First-principles data

A Zn atom (bonded to 4 O; 3.38 Å from the defect) at an O vacancy holding one H (charge +1; as H on metal; the missing O was bonded to 1 In, 2 Ga and 1 Zn; nearest metals Ga at 1.7 Å, In at 2.5 Å, Ga at 2.6 Å, Zn at 2.7 Å and Ga at 3.4 Å) in low-density amorphous InGaZnO4 (5.53 g/cm³) was studied in HSE06 on r2SCAN geometries (remark: such values missed their lab check; a learned potential made the glass), where its quadrupole coupling C_Q of ⁶⁷Zn equals -23.8 MHz.